formula	symmetry	case	functional	result
ScPdIn5	P4/mmm, tetragonal	-	HSEsol	density of states within about 0.4 eV of the Fermi energy 0.335 states/eV per atom
La5Ir2O12	C2/m, monoclinic	neutral oxygen monovacancy (site 1 of 4), 38-atom cell	r2SCAN meta-GGA	mean outward relaxation of the nearest neighbours around the defect -0.075 Å; maximum atomic displacement in the host lattice 0.154 Å